Calculated properties

| Compound | Symmetry | Method | Elastic modulus C44 [GPa] | Poisson's ratio (Voigt–Reuss–Hill average) |
|---|---|---|---|---|
| HSe | P41212 | SevenNet-l3i5+D3(BJ) (machine-learned potential) | 12.14 | 0.306 |